DFT results

* am-InGaZnO4, O atom (bonded to 1 In, 1 Ga and 2 Zn at 1.85 to 2.22 Å), defect-free quenched configuration #5: LAK on r²SCAN geometries (remark: such values missed their lab check; a learned potential made the glass) C_Q(¹⁷O) 2.52 MHz